| compound | symmetry | case | method | remark | result |
|---|---|---|---|---|---|
| H at an interstitial site in amorphous In-W-Zn oxide (In:W:Zn = 3:1:2 at. ratio) | - | mean over O sites bonded to 1 In + 3 Zn | r²SCAN | a learned potential made the glass; not checked against measurements | relative site energy versus the average O site (q = +1) -0.16 eV |
| amorphous InZnO_x (In/Zn = 1/2) | - | O atom (bonded to 2 In and 2 Zn; 3.16 Å from the defect) at interstitial H (charge -1; as H on metal; nearest metals Zn at 1.6 Å, In at 1.8 Å, Zn at 2.3 Å, Zn at 3.3 Å and In at 3.4 Å) | r²SCAN | such values missed their lab check; a learned potential made the glass; usually not the lowest form at this charge | ¹⁷O quadrupole coupling C_Q (eQV_zz/h) -1.03 MHz; asymmetry parameter of the nuclear quadrupole interaction 0.85 |
| aqueous conversion of [Ce(H2PO4)2(H2O)6]⁺ (square antiprismatic, doublet, ligand bound by 2 phosphoryl O, protonated at phosphoryl O ×4) to [Ce(H2PO4)2(H2O)5]⁺ (pentagonal bipyramidal, doublet, ligand bound by 2 phosphoryl O, protonated at phosphoryl O ×4) | - | balanced by liquid water; ligand, in any protonation state: phosphate | r2SCAN-D4/SMD//B3LYP-D4 with no outer waters | not checked against measurements; Ce's f orbital was held fixed, which can move it by several kJ/mol | standard free energy change ΔG° at 25 °C 17.0 kJ mol⁻¹ |
| bilayer of a-HfO2 on top of a-InGaZn4O7 | - | In atom (bonded to 5 O at 2.04 to 2.32 Å; 3.1 Å from the defect's centre; 0.5 Å into the amorphous InGaZn4O7 from the interface) at an O vacancy (charge +2; 2.0 Å into the amorphous InGaZn4O7 from the interface) in a stack | HSE06 ΔSCF | atoms' shifts narrowly missed their lab check; one small model of the interface; includes a wider rearrangement of the stack; atoms move off their sites | In 3d BE shift (reference: mean peak position inside the amorphous InGaZn4O7, defect absent) 0.58 eV |
| alpha-gallium nitride | - | Be(Ga)-P(N) pair, charge 0, spin 1/2, about Cs symmetry, nucleus: Ga with 3 N at 1.92 to 1.94 Å and 1 P at 2.24 Å, 2.24 Å from the atom with the most spin, mean of 2 alike | r2SCAN on HSE06 geometries | - | N↑ − N↓ in the atom's Voronoi cell 0.011 electrons |
| amorphous InGaZnO4 | - | reaction Zn-O + NH3 → Zn-NH2 + H-O of one molecule with one Zn-O bond, at one 1.97 Å bond picked as typical, with the attacked Zn bonded to 5 O, and the leaving O to 1 Ga, 1 Zn and 1 In at angles of 99° and 126° to the bond | rev-vdW-DF2 on r2SCAN+rVV10 geometries | barely checked against measurements; a learned potential made the glass; other bonds change too; probably about 0.2 eV too low, to judge by coupled cluster on molecules; the search is unsure in glasses with a metal; the attacked bond doesn't fully break | E(TS) − E(free molecule) − E(empty glass) 2.43 eV |
| O vacancy in the interfacial region of orthorhombic HfO2(100) on amorphous SiO2 | - | 4.6 Å into the amorphous SiO2 from interface 2, at a site bonded to 2 Si | HISS | one site in one model; a metastable level in HSE06; not converged with the cell's size; the same calculation in HSE06 missed its lab check | ε(+2/+1) − E_VBM (orthorhombic HfO2) 4.18 eV |
| PH on Al/Cu-terminated η2-CuAl(001) (axis setting b < c < a) | - | - | rev-vdW-DF2 | - | shortest P–Al bond length between adsorbate and surface 2.49 Å; shortest P–Cu bond length between adsorbate and surface 2.56 Å; P–H bond length in the adsorbate 1.44 Å |
| monoclinic ZrO2 | P21/c | Mg on Zr's site, net spin 1 μB at charge +1 and 0 μB at charge 0 | DD-r2SCAN | the same atoms are lower as another defect; the host itself traps this carrier about as well | donor level (1+/0) above E_v 1.13 eV; donor ionization energy (1+/0) 4.88 eV |
| non-crystalline GeSe2 | - | one He atom, at one cell's bottleneck, centred 2.31 Å from the nearest atom of the undisturbed glass, closest contact He to Se 2.67 Å, at the transition state | r2SCAN+rVV10 | a learned potential made the glass | harmonic vibrational frequency of the guest's highest mode with the glass atoms frozen 420 cm⁻¹; 2nd highest harmonic frequency from the guest-only partial Hessian 220 cm⁻¹ |
| thermal Ni2Si ALD with Ni(CO)4 as the precursor followed by SiCl4 and then H2 as co-reactants on the Ni-terminated (100) face of δ-Ni2Si (b axis shortest, c axis longest) | - | doses: 10 Pa for 2 s then 100 Pa for 10 s then 100 Pa for 10 s, with 5 s purges | a mean-field microkinetic model on optB88-vdW//rev-vdW-DF2 (worse than guessing on published processes) | this model missed its lab check; growth from the precursor alone may be false; the model has no sink for the precursor's carbon, so any that stays limits growth; unlimited, CVD-like growth from an endless supply of gas, off the film's composition, with solid C favoured | net number of Ni atoms deposited per unit area per cycle at 200 °C 130000 atoms/nm² |
| reaction Al(CH3)2Cl* → Al(CH3)Cl* + CH3* on Al-terminated γ-TiAl(110) precovered with 8.8 CH3 per nm² | - | 1.37 nm² cell | rev-vdW-DF2 | this method missed its lab check on clean surfaces' barriers; the layer has a lower arrangement that the search missed; the barrier may be too high, as the path starts above the reactants' lowest state; the saddle has no imaginary mode on a rigid slab; the surface itself rearranges; counts from the reactant's rearranged layer; the top may be too high, as its layer is in a higher form than the reactant's; the search may have missed a lower arrangement of the layer; may include a further rebuilding of the surface; the layer is metastable; any barrier to entering the layer is left out; DFT didn't follow the whole path | transition-state energy referenced to the vapour-phase reactant 0.14 eV |
| the gas-phase dissociative ionization e⁻ + B(SMe)3 → B(SMe)2 + SMe⁺ (rearranged) + 2 e⁻ | - | - | ωB97M-V//ωB97X-D3(BJ) | not checked against measurements | thermochemical threshold at 0 K 12.13 eV |
| BAs (boron arsenide) | F-43m, no. 216 | substitutional As solute on the B site at a coherent (111) twin boundary, a rotation twin, charge 0 | HSE06 on r2SCAN geometries (VASP) | not checked against measurements | segregation energy at the site closest to the fault plane (negative = bound) 0.076 eV; ΔE_seg (most favorable site near the fault, negative = segregation favored) -0.255 eV |
| H-terminated Ge(111) (one H per surface Ge atom) | - | etch step (*Ge)SiH2F + HF(g) → *GeH + SiH2F2(g) (HF breaking the last Si-Ge back bond), 1.25 nm² cell | r2SCAN+rVV10 | its k-points omit Γ, so the gap may be too wide | slab HOMO energy vs. vacuum before the reaction step -4.78 eV; E_LUMO − E_vac of the slab before reaction -3.30 eV; highest occupied energy level of the slab relative to vacuum after the reaction step and removal of any gaseous product -4.69 eV |
| zircon-type ZrSiO4 | - | Al(Si)-Vac(O) pair, charge 0, spin 1/2, about Cs symmetry, nucleus: Zr with 7 O at 2.07 to 2.25 Å, 3.69 Å from the atom with the most spin | HSE06 | the isotropic part is numerically unsure by about 3 MHz; the isotropic part lacks core polarization | isotropic ⁹¹Zr HFCC -39.1 MHz |